DFT results

Rb2O(111)/MgF2(101)
functional: r2SCAN+rVV10
W_sep: 0.194 J m⁻²
shortest interfacial contact distance: 3.02 Å
interface dipole: -0.393 eV

Amm2 KNbO3(100) on F-43m InP(100), fit 2
functional: r2SCAN+rVV10
shortest interfacial contact distance: 2.06 Å
interface dipole: -1.94 eV

BeTe(110)/La2Hf2O7(110) stack
functional: r2SCAN+rVV10 with HSE06 band edges
valence band offset Ev(BeTe) − Ev(La2Hf2O7): 3.19 eV
conduction band offset Ec(BeTe) − Ec(La2Hf2O7): -0.332 eV

Pnma Ca2Si(100) on I41/amd HfSiO4(110)
functional: r2SCAN+rVV10
W_sep: 0.800 J m⁻²
shortest interfacial contact distance: 2.27 Å
interface dipole: -1.36 eV